At the r2SCAN meta-GGA level, a (110) slab of CoPt4Ni (No. 123) (7.7 Å film) shows an electronic density of states near the Fermi level (within about 0.2 eV) of 0.967 states/eV per atom, a near-EF spin polarization of -42.94 % and a largest single-site spin moment (m_max) of 2.305 Bohr magnetons.
According to vdW-DF-cx, the Nb_Au defect (next to 10 Au and 2 Sn) in zeta′-Au5Sn (1 in 20) has an electronic density of states near the Fermi level (within about 0.4 eV) of 0.378 states/eV per atom.
According to optB88-vdW, the Ba_Y defect in YRhH6 (No. 166) (1 in 4) (remark: doubtful: it includes the strain energy of another functional's geometry) has a substitution energy of 2.29 eV.
At the SOGGA level, Mg2Ag3PdAl4 (No. 1) shows a volume per atom of 16.7 Å³ per atom.
According to rVV10, the Co_Ni defect in O1-NiO2 (No. 164) (1 in 18) has a theoretical energy gap between occupied and unoccupied states of 0.248 eV.
At the rev-vdW-DF2 level, an isolated sheet of kaolinite (H4Al2Si2O9) (2 layers) (remark: doubtful) shows a CBM depth below vacuum of 7.07 eV.
According to DFT-LDA, Y7CoIrTe2 (Cm) has an electronic density of states near the Fermi level (within about 0.4 eV) of 0.892 states/eV per atom.
According to optB88-vdW, a (010) slab of Ba2Se3 (No. 2) (9.8 Å film) has an ionization energy of 3.95 eV.
At the r²SCAN+SOC level, a (100) slab of GeSiCSn (No. 25) (12.6 Å film) shows an electronic density of states near the Fermi level (within about 0.2 eV) of 0.130 states/eV per atom.
At the r²SCAN+SOC level, a (110) slab of Zr8C3N2 (No. 12) (16.7 Å film) shows an electronic density of states near the Fermi level (within about 0.2 eV) of 0.561 states/eV per atom.
At the BEEF-vdW level, a (010) slab of MgAu3Zn4 (No. 12) (9.1 Å film) shows an electronic density of states near the Fermi level (within about 0.2 eV) of 0.299 states/eV per atom.
At the HSE06 hybrid DFT level, Na2UTeO7 (No. 40) shows a theoretical widest gap in the density of states around EF of 3.847 eV and a theoretical energy gap between occupied and unoccupied states of 3.847 eV.
At the SCAN+rVV10 level, Mg3RhAg (Cmcm) shows an electronic density of states near the Fermi level (within about 0.4 eV) of 0.374 states/eV per atom.
According to r2SCAN meta-GGA, Y4InSe2S (No. 139) has a volume per atom of 24.8 Å³ per atom.
According to MACE-MPA-0 (machine-learned potential), the Al_Cr[0] defect in CrCuAl2 (No. 123) (32-atom cell, from the pure elements) has an energy of formation of 0.76 eV.
According to TM, Au substituting for Cu in CuNb2O6 (P-1) (1 in 4) (remark: not the ground state) has a M_tot per cell of 2 Bohr magnetons and a largest single-site spin moment (m_max) of 0.624 Bohr magnetons.
According to HSE06 hybrid DFT, the V_Ag[0] defect in Ba2AgZn4Ge3 (No. 115) (40-atom cell, from the pure elements) (remark: doubtful: it includes the strain energy of another functional's geometry) has an energy of formation of -0.06 eV.
According to TASK, a sheet of TaTe4I (P-1) (1 layer) has a theoretical bandgap energy of 0.88 eV.
At the PET-OMAD-S (machine-learned potential) level, Sn3SiGe (No. 160) shows a stiffness matrix element C44 of 19.10 GPa, a highest phonon frequency at q = 0 for the cell used in the calculation of 350.9 cm-1, an alloy formation enthalpy from the R3m parent compounds Sn3Ge2 and Sn3Si2 of 1.792 meV/atom, a ν_VRH of 0.301, a hardness (Vickers, empirical estimate) of 3.400 GPa and a polycrystalline longitudinal sound velocity of 3.889 km/s.
At the r²SCAN+rVV10 level, a neutral Ni vacancy (site 2 of 3) in Fe4PdNi5 (Pmmm) (40-atom cell, from the pure elements) (remark: doubtful: it includes the strain energy of another functional's geometry) shows an energy of formation of 2.14 eV.
According to r2SCAN meta-GGA, the In_Ga[0] defect in La3In3Ga (No. 2) (28-atom cell) has a mean outward NN displacement Δr around the defect of 0.066 angstrom and a largest atomic shift in the host crystal of 0.144 angstrom.
At the v2-sregTM level, a (110) slab of BeSnSb2 (about 11 Å thick (on the ordered crystal's own axes), with As for the outermost Sb) (remark: doubtful: the gap is so narrow that the bands may be crossed or inverted) shows a theoretical bandgap energy of 0.10 eV.
At the SCAN level, TaSi4C5 (P3m1) shows an electronic density of states near the Fermi level (within about 0.4 eV) of 0.184 states/eV per atom.
According to HSE06 hybrid DFT, the Ga_In defect in Cs2InCl5 (No. 107) (1 in 4) has a theoretical widest gap in the density of states around EF of 4.836 eV and a theoretical energy gap between occupied and unoccupied states of 4.836 eV.